[r2SCAN+rVV10] Sn2CdBeAs4 (I-42m, tetragonal): lattice thermal conductivity along the a axis at 300 K from the Boltzmann transport equation with r2SCAN = 14.93 W/m-K, lattice thermal conductivity along the b axis at 300 K (BTE, r2SCAN) = 14.93 W/m-K, lattice thermal conductivity κL in the c direction at 300 K from the phonon BTE with the r2SCAN functional = 11.55 W/m-K, MFP below which phonons contribute 50% of κ_lat at 300 K (r²SCAN, BTE) = 214.5 nm, Tr(κL)/3 of the isotopically pure material at 300 K (BTE, r2SCAN functional) = 14.35 W/m-K, Γ_4ph/Γ_total of heat-carrying phonons at 300 K (r2SCAN, BTE) = 13.0 %
[r²SCAN] HgMg2BiNa7TeO12 (C2, monoclinic): lattice thermal conductivity along the a axis at 300 K from the Boltzmann transport equation with r2SCAN = 2.29 W/m-K, lattice thermal conductivity along the b axis at 300 K (BTE, r2SCAN) = 2.08 W/m-K, lattice thermal conductivity κL in the c direction at 300 K from the phonon BTE with the r2SCAN functional = 2.64 W/m-K, MFP below which phonons contribute 50% of κ_lat at 300 K (r²SCAN, BTE) = 27.9 nm, Tr(κL)/3 of the isotopically pure material at 300 K (BTE, r2SCAN functional) = 2.37 W/m-K, Γ_4ph/Γ_total of heat-carrying phonons at 300 K (r2SCAN, BTE) = 8.7 %